Simulation summary

## Al4GaN3As2 in P1
HSE06 hybrid DFT results
ΔHf: -0.77 eV atom⁻¹